| Crystal | Symmetry | Theory | Bulk modulus B [GPa] | experiment |
|---|---|---|---|---|
| stishovite (SiO2) | P42/mnm | rigid-ion Morse (force field) | 297 | bulk modulus 314 GPa (stishovite) |